DFT results

CuGaTe$_{3}$Zn (space group Cm) (temperature: 300, grain: 20) was studied in HSE, where its c-axis lattice thermal conductivity at room temperature from the Boltzmann transport equation with HSE06 equals 8.23 W/m·K.
Within HSE, Al$_{6}$C$_{3}$N$_{2}$ (space group R$\bar{3}$m) (temperature: 300) is found to have a c-axis lattice thermal conductivity at room temperature from the Boltzmann transport equation with HSE06 of 23.02 W/m·K.
WO$_{3}$ (tungstia) (space group P2$_{1}$/c) (temperature: 300) was studied in HSE, where its c-axis lattice thermal conductivity at room temperature from the Boltzmann transport equation with HSE06 equals 5.16 W/m·K.
Within HSE, Al$_{3}$CuP$_{2}$Se$_{2}$ (space group P$\bar{4}$m2) (temperature: 300, grain: 1) is found to have a c-axis lattice thermal conductivity at room temperature from the Boltzmann transport equation with HSE06 of 4.27 W/m·K.
Ga$_{4}$GeSb$_{2}$Te (space group I$\bar{4}$) (temperature: 300) was studied in HSE, where its c-axis lattice thermal conductivity at room temperature from the Boltzmann transport equation with HSE06 equals 11.19 W/m·K and its κ$_{L}$ enhancement of the isotopically pure crystal over natural abundance at room temperature in HSE06 equals 2.07 %.
Cd$_{2}$SiO$_{4}$ (cadmium orthosilicate) (space group Pnma) (temperature: 300) was studied in HSE, where its c-axis lattice thermal conductivity at room temperature from the Boltzmann transport equation with HSE06 equals 3.37 W/m·K.
SrAlGeF (space group P3m1) (temperature: 300, grain: 20) was studied in HSE, where its c-axis lattice thermal conductivity at room temperature from the Boltzmann transport equation with HSE06 equals 3.41 W/m·K.
Within HSE06+D3, Al$_{4}$GeSb$_{2}$Te (space group I$\bar{4}$2m) (temperature: 300) is found to have a c-axis lattice thermal conductivity at room temperature from the Boltzmann transport equation with HSE06 of 28.84 W/m·K.
Measurements on MgO (Fm-3m) find a thermal conductivity of 36 W/(m K) (cubic). Within HSE, rocksalt magnesium monoxide (temperature: 300) is found to have a c-axis lattice thermal conductivity at room temperature from the Boltzmann transport equation with HSE06 of 54.22 W/m·K and a κ$_{L}$ enhancement of the isotopically pure crystal over natural abundance at room temperature in HSE06 of 12.3 %.
SnNb2O6 (space group C2/c) (temperature: 300) was studied in HSE, where its c-axis lattice thermal conductivity at room temperature from the Boltzmann transport equation with HSE06 equals 2.31 W/m·K.
ordered Mg$_{0.2}$Zn$_{0.8}$O (space group Cm) (temperature: 300) was studied in HSE, where its c-axis lattice thermal conductivity at room temperature from the Boltzmann transport equation with HSE06 equals 26.45 W/m·K.
Within HSE, ordered Mg$_{0.75}$Zn$_{0.25}$S (space group I$\bar{4}$2m) (temperature: 300) is found to have a c-axis lattice thermal conductivity at room temperature from the Boltzmann transport equation with HSE06 of 15.41 W/m·K.
AlCNSi (space group P3m1) (temperature: 300) was studied in HSE, where its c-axis lattice thermal conductivity at room temperature from the Boltzmann transport equation with HSE06 equals 240.46 W/m·K.
Within HSE, BiLaO$_{3}$ (space group R3c) (temperature: 300) is found to have a c-axis lattice thermal conductivity at room temperature from the Boltzmann transport equation with HSE06 of 2.34 W/m·K.
Within HSE, Ca3SbBO3 (space group P63/mmc) (temperature: 300) is found to have a c-axis lattice thermal conductivity at room temperature from the Boltzmann transport equation with HSE06 of 2.47 W/m·K.
Within HSE, defect chalcopyrite zinc gallium telluride (temperature: 300) is found to have a c-axis lattice thermal conductivity at room temperature from the Boltzmann transport equation with HSE06 of 6.00 W/m·K.
Within HSE, Ag2HgSnTe4 (silver mercury tin telluride) (space group I-4) (temperature: 300) is found to have a c-axis lattice thermal conductivity at room temperature from the Boltzmann transport equation with HSE06 of 1.11 W/m·K.
Within HSE, alpha-zinc metaphosphate (space group C2/c) (temperature: 300) is found to have a c-axis lattice thermal conductivity at room temperature from the Boltzmann transport equation with HSE06 of 6.57 W/m·K.
Within HSE, GeP$_{4}$SiZn$_{2}$ (space group I$\bar{4}$) (temperature: 300) is found to have a c-axis lattice thermal conductivity at room temperature from the Boltzmann transport equation with HSE06 of 29.63 W/m·K.
Within HSE, AsCu$_{3}$S$_{2}$Se$_{2}$ (space group Pmn2$_{1}$) (temperature: 300) is found to have a c-axis lattice thermal conductivity at room temperature from the Boltzmann transport equation with HSE06 of 2.56 W/m·K.
AgCdGaTe$_{3}$ (space group Cm) (temperature: 300) was studied in HSE, where its c-axis lattice thermal conductivity at room temperature from the Boltzmann transport equation with HSE06 equals 2.20 W/m·K.
Within HSE, AsCuGeS (space group R3m) (temperature: 300) is found to have a c-axis lattice thermal conductivity at room temperature from the Boltzmann transport equation with HSE06 of 9.37 W/m·K.
Within HSE, InO (space group I4/mmm) (temperature: 300) is found to have a c-axis lattice thermal conductivity at room temperature from the Boltzmann transport equation with HSE06 of 20.24 W/m·K.
Within HSE, Mg2InPN4 (space group Pmn21) (temperature: 300) is found to have a c-axis lattice thermal conductivity at room temperature from the Boltzmann transport equation with HSE06 of 34.30 W/m·K.
CdO$_{6}$Pt$_{3}$ (space group Cmmm) (temperature: 300) was studied in HSE, where its c-axis lattice thermal conductivity at room temperature from the Boltzmann transport equation with HSE06 equals 57.37 W/m·K.
Be$_{2}$CuGaS$_{4}$ (space group I$\bar{4}$) (temperature: 300) was studied in HSE, where its c-axis lattice thermal conductivity at room temperature from the Boltzmann transport equation with HSE06 equals 15.12 W/m·K.
CdHo$_{2}$Te$_{4}$ (space group Fd$\bar{3}$m) (temperature: 300) was studied in HSE, where its c-axis lattice thermal conductivity at room temperature from the Boltzmann transport equation with HSE06 equals 2.08 W/m·K.
Within HSE, B$_{2}$O$_{6}$ScY (space group R$\bar{3}$) (temperature: 300) is found to have a c-axis lattice thermal conductivity at room temperature from the Boltzmann transport equation with HSE06 of 8.45 W/m·K.
Within HSE, CdS$_{3}$Zn$_{2}$ (space group Cmc2$_{1}$) (temperature: 300) is found to have a c-axis lattice thermal conductivity at room temperature from the Boltzmann transport equation with HSE06 of 13.67 W/m·K.
Ca$_{2}$Nb$_{2}$O$_{7}$ (calcium pyroniobate) (space group P$\bar{1}$) (temperature: 300) was studied in HSE, where its c-axis lattice thermal conductivity at room temperature from the Boltzmann transport equation with HSE06 equals 2.00 W/m·K.
Within HSE, Ga$_{2}$Te$_{5}$ (digallium pentatelluride) (space group I4/m) (temperature: 300) is found to have a c-axis lattice thermal conductivity at room temperature from the Boltzmann transport equation with HSE06 of 3.20 W/m·K.
Within HSE, Be$_{2}$MgTe$_{3}$ (space group Cc) (temperature: 300) is found to have a c-axis lattice thermal conductivity at room temperature from the Boltzmann transport equation with HSE06 of 16.41 W/m·K.